Calculated properties

Gd-Fe compound GdFe₂ (space group #227), neutral missing Gd atom, Fe-rich limit, 24-atom supercell by DFT-r2SCAN (remark: doubtful: it includes the strain energy of another functional's geometry) -> defect formation enthalpy ΔHf 1.56 eV
HgCd₅SeTe₅ (space group #156), neutral Te interstitial, 36-atom cell, chemical potentials of the pure elements by DFT (LDA) (remark: doubtful: it includes the strain energy of another functional's geometry) -> defect formation enthalpy ΔHf 0.71 eV
La2RuPt3As4 (space group P-4m2), neutral La-on-Pt antisite (4-fold site), 30-atom cell, from the pure elements by DFT-r2SCAN -> defect formation enthalpy ΔHf 1.69 eV
strontium silver zirconium sulfide Sr₂Ag₂ZrS₅ (space group #12), neutral missing Ag atom, 30-atom cell, chemical potentials of the pure elements by DFT-HSE06 (remark: doubtful: it includes the strain energy of another functional's geometry) -> defect formation enthalpy ΔHf 1.33 eV
Ni-Al compound NiAl₄ (space group #139), neutral Ni-on-Al antisite defect (13-fold site), Al-rich limit, 45-atom supercell by DFT-r2SCAN (remark: doubtful) -> defect formation enthalpy ΔHf 0.98 eV
ZnCd₃S₃Te (space group #156), neutral Zn-on-Te antisite defect, 32-atom cell, chemical potentials of the pure elements by optB88-vdW (remark: doubtful: it includes the strain energy of another functional's geometry) -> defect formation enthalpy ΔHf 1.67 eV
ZrBr₂I₂ (space group #2), neutral missing Br atom, 30-atom cell, chemical potentials of the pure elements by HSE06+D3(BJ) (remark: doubtful: it includes the strain energy of another functional's geometry) -> defect formation enthalpy ΔHf 2.96 eV
Sn₂TaS₂Se₄ (space group #156), neutral missing Se atom (site 3 of 4), 36-atom cell, chemical potentials of the pure elements by HSE06+D3(BJ) (remark: doubtful: it includes the strain energy of another functional's geometry) -> defect formation enthalpy ΔHf 1.83 eV
yttrium scandium indium nitride YSc₃In₂N₆ (space group #10), neutral Sc-on-In antisite defect, 24-atom cell, chemical potentials of the pure elements by DFT-HSE06 (remark: doubtful: it includes the strain energy of another functional's geometry) -> defect formation enthalpy ΔHf -4.68 eV
TiNbO4 (space group Pmma), neutral O vacancy (next to 3 Ti), 24-atom cell, from the pure elements by optB88-vdW (remark: doubtful: it includes the strain energy of another functional's geometry) -> defect formation enthalpy ΔHf 5.67 eV
InGa3Al3N7 (space group R3m), neutral Ga-on-Al antisite (site 3 of 3), 42-atom cell, from the pure elements by r²SCAN+rVV10 (remark: doubtful: it includes the strain energy of another functional's geometry) -> defect formation enthalpy ΔHf 1.79 eV
Zr-Fe-Al compound ZrFe₄Al₈ (space group #139), neutral missing Al atom (14-fold site), 26-atom cell, chemical potentials of the pure elements by PET-OMat-S (machine-learned potential) -> defect formation enthalpy ΔHf 2.12 eV
Ca8Bi5S (space group I-4), neutral Bi vacancy (site 1 of 2), 28-atom cell, from the pure elements by DFT-HSE06 (remark: doubtful: it includes the strain energy of another functional's geometry) -> defect formation enthalpy ΔHf 1.15 eV
lanthanum palladium germanide La₂Pd₅Ge₂ (space group #123), neutral Pd-on-La antisite defect (12-fold site), 36-atom cell, chemical potentials of the pure elements by DFT-PBEsol -> defect formation enthalpy ΔHf 2.78 eV
Ti-Rh-Co compound Ti₂RhCo₅ (space group #139), neutral Co-on-Ti antisite defect, 32-atom cell, chemical potentials of the pure elements by DFT-r2SCAN (remark: doubtful: the cells may be in different spin or electronic states, so their differences needn't come from the stated change) -> defect formation enthalpy ΔHf -2.15 eV
SrIr2Zn (space group R-3m), neutral Zn vacancy, 32-atom cell, from the pure elements by DFT-PBEsol -> defect formation enthalpy ΔHf 2.25 eV
lithium strontium iron oxide LiSr₄Fe₃O₁₂ (space group #229), neutral O interstitial, 40-atom cell, chemical potentials of the pure elements by DFT-r2SCAN -> defect formation enthalpy ΔHf 1.30 eV
Pt-Ag-Bi compound PtAgBi₆ (space group #148), neutral missing Ag atom, 32-atom cell, chemical potentials of the pure elements by DFT-HSE06 (remark: doubtful: it includes the strain energy of another functional's geometry) -> defect formation enthalpy ΔHf 0.62 eV
Zr-Ag-Zn compound ZrAgZn₂ (space group #123), neutral Zr-on-Ag antisite defect, 32-atom cell, chemical potentials of the pure elements by DFT-HSE06 (remark: doubtful: it includes the strain energy of another functional's geometry) -> defect formation enthalpy ΔHf 0.34 eV
IrCu7 (space group P4/mmm), neutral Cu vacancy (site 3 of 4), 32-atom cell, Cu-rich by DFT-r2SCAN -> defect formation enthalpy ΔHf 1.47 eV
ZrGaSe (space group P4/nmm), neutral Ga-on-Zr antisite, 24-atom cell, from the pure elements by DFT (LDA) (remark: doubtful: it includes the strain energy of another functional's geometry) -> defect formation enthalpy ΔHf 3.15 eV
W-Mo-Ir-Cu compound W₅MoIr₅Cu (space group #6), neutral Ir-on-W antisite defect (site 3 of 5), 24-atom cell, chemical potentials of the pure elements by DFT-HSE06 (remark: doubtful: it includes the strain energy of another functional's geometry) -> defect formation enthalpy ΔHf -0.21 eV
Sc-Ir-Pt compound Sc₄Ir₂Pt (space group #166), neutral missing Sc atom (13-fold site), 28-atom cell, chemical potentials of the pure elements by PET-OMAD-S (machine-learned potential) -> defect formation enthalpy ΔHf 3.50 eV
Rh-Al compound Rh₂Al₃ (space group #164), neutral Rh interstitial, Al-rich limit, 30-atom supercell by DFT-HSE06 (remark: doubtful: it includes the strain energy of another functional's geometry) -> defect formation enthalpy ΔHf -1.28 eV